Simulation summary

## gas-phase dissociation C3F8 → i-C3F7 + F, parent molecule: octafluoropropane
r²SCAN-D4//ωB97X-D3(BJ) results
remark: not checked against measurements
bond dissociation energy at 0 K: 4.83 eV

## Ba–OH bond cleavage in gas-phase Ba(OH)
ωB97M-V//ωB97X-D3(BJ) results
remark: not checked against measurements
bond dissociation energy at 0 K: 4.39 eV

## the gas-phase dissociation GeH3(tBu) → GeH3 + tBu
PBE0-D3(BJ)//ωB97X-D3(BJ) results
remark: not checked against measurements
bond dissociation energy at 0 K: 2.79 eV

## gas-phase dissociation VO(OiPr) → VO + OiPr
PBE0-D3(BJ)//ωB97X-D3(BJ) results
remark: not checked against measurements
bond dissociation energy at 0 K: 3.80 eV

## the gas-phase dissociation MoOCl(NEtMe) → MoCl(NEtMe) + O
B2GP-PLYP-D3(BJ)//ωB97X-D3(BJ) results
remark: not checked against measurements; a ground state's spin is unsure
bond dissociation energy at 0 K: 6.77 eV

## gas-phase dissociation TiCpMe2 → TiCpMe + CH3
ωB97M-V//ωB97X-D3(BJ) results
remark: not checked against measurements
bond dissociation energy at 0 K: 2.49 eV

## the gas-phase dissociation WSF2 → WSF + F
PBE0-D3(BJ)//ωB97X-D3(BJ) results
remark: not checked against measurements
bond dissociation energy at 0 K: 5.83 eV

## the gas-phase dissociation SbCl2(SH) → SbCl(SH) + Cl
r²SCAN-D4//ωB97X-D3(BJ) results
remark: not checked against measurements
bond dissociation energy at 0 K: 3.35 eV

## cleavage of the ZrCl3–O2CH bond in gas-phase ZrCl3(O2CH)
ωB97M-V//ωB97X-D3(BJ) results
remark: not checked against measurements
bond dissociation energy at 0 K: 5.29 eV

## gas-phase dissociation TeCl(OiPr) → TeCl + OiPr
r²SCAN-D4//ωB97X-D3(BJ) results
remark: not checked against measurements
bond dissociation energy at 0 K: 2.16 eV

## the gas-phase dissociation SiH3Ph → SiH2Ph + H
r²SCAN-D4//ωB97X-D3(BJ) results
remark: not checked against measurements
bond dissociation energy at 0 K: 3.61 eV

## the gas-phase dissociation HfEt → Hf + C2H5
B2GP-PLYP-D3(BJ)//ωB97X-D3(BJ) results
remark: not checked against measurements; an atom's spin-orbit lowering may be too small
bond dissociation energy at 0 K: 2.73 eV